Computed values

Ru segregated at the Σ9 (114)[1-10] symmetric tilt grain boundary in fcc Ir, site of lowest segregation energy, one solute atom per 1.25 nm² by r2SCAN => nearest Ir neighbor distance of the Ru solute 2.68 Å, Bader charge on the Ru solute atom 0.39 e, Voronoi volume of the Ru solute 14.1 Å^3